According to r²SCAN+rVV10, a free-standing (001) slab of polar orthorhombic (Pca21) HfO2 with 7 cation layers (polar axis along c, clean surfaces, labeled by the as-cut polarization) (remark: not checked against measurements; the film left that phase as it relaxed, and what it became depends on the search) has an excess stress per face along the cell's 5.01 Å edge (positive if tensile) of 0.44 N/m and a magnitude of the shear excess stress per face along the cell's 5.01 Å edge of 0.04 N/m.